First-principles data

DFT (PBE) gives a (0 0 1)-oriented NbScO₄ surface (space group I4₁/a) (10.6 Å thick film) an E_vac − E_CBM of 4.29 eV.